Crystal & System & Theory & Remark & Result \\
\hline
Bi-substituted 4H-SiC (P63mc, dopant concentration 7.6×10²⁰ cm⁻³, 1.56% of C positions) & periodic array of neutral dopants, site beside 4 Si (hexagonal), at the undoped r2SCAN lattice, site symmetry 3m, no spin-orbit coupling & HSE06 on r²SCAN geometries & this method missed its lab check; another form is close in energy, and other methods may prefer it & electron effective mass from the plasma frequency (undoped host, rigid bands, same n) 0.412 m_e; unscreened plasma energy of the undoped host in the rigid-band approximation at the same electron concentration 1.59 eV \\
V-substituted SiGe (F-43m, Ge-site dopant fraction 6.25%, dopant concentration 1.5×10²¹ cm⁻³) & ordered alloy, periodic array of neutral dopants, at the undoped r2SCAN lattice, no spin-orbit coupling & LAK on r²SCAN geometries & the same calculation in HSE06 missed its lab check & rigid-band m*_opt of the dopant-free host at matched hole concentration 0.363 m_e; bare plasma energy for the same number of holes in the rigid bands of the undoped host 2.36 eV \\
F-43m AlSb with [Si_Sb] = 1.1×10²¹ cm⁻³ (6.25% of Sb sites) & periodic array of neutral dopants, at the undoped r2SCAN+rVV10 lattice, no spin-orbit coupling & TASK on r²SCAN geometries & the same calculation in HSE06 missed its lab check & rigid-band m*_opt of the dopant-free host at matched hole concentration 0.435 m_e; bare plasma energy for the same number of holes in the rigid bands of the undoped host 1.84 eV \\
2H-MoTe2 (P63/mmc) with Ta on 4.17% of the Mo sites (5.4×10²⁰ cm⁻³) & bulk layered crystal, periodic array of neutral dopants, at the undoped r2SCAN+rVV10 lattice, no spin-orbit coupling & HSE06 on r²SCAN+rVV10 geometries & this method missed its lab check & rigid-band m*_opt of the dopant-free host at matched hole concentration 1.12 m_e; bare plasma energy for the same number of holes in the rigid bands of the undoped host 0.814 eV \\
α-Ga2O3 (R-3c) with Ta on 1.56% of the Ga sites (6.5×10²⁰ cm⁻³) & periodic array of neutral dopants, at the undoped r2SCAN lattice, site symmetry 1, no spin-orbit coupling & LAK on r²SCAN geometries & the same calculation in HSE06 missed its lab check; another form is close in energy, and other methods may prefer it & electron effective mass from the plasma frequency (undoped host, rigid bands, same n) 0.377 m_e; unscreened plasma energy of the undoped host in the rigid-band approximation at the same electron concentration 1.54 eV \\
W-site-doped 2H-WSe2 (P63/mmc) with an atomic ratio V/(W + V) of 4.17% (6.7×10²⁰ cm⁻³) & bulk layered crystal, periodic array of neutral dopants, at the undoped r2SCAN+rVV10 lattice, no spin-orbit coupling & LAK on r²SCAN+rVV10 geometries & the same calculation in HSE06 missed its lab check & rigid-band m*_opt of the dopant-free host at matched hole concentration 0.829 m_e; bare plasma energy for the same number of holes in the rigid bands of the undoped host 1.06 eV \\
Se-site-doped 2H-WSe2 (P63/mmc) with an atomic ratio Cl/(Se + Cl) of 2.08% (6.7×10²⁰ cm⁻³) & bulk layered crystal, periodic array of neutral dopants, at the undoped r2SCAN+rVV10 lattice, no spin-orbit coupling & LAK on r²SCAN+rVV10 geometries & the same calculation in HSE06 missed its lab check & electron effective mass from the plasma frequency (undoped host, rigid bands, same n) 0.568 m_e; unscreened plasma energy of the undoped host in the rigid-band approximation at the same electron concentration 1.28 eV \\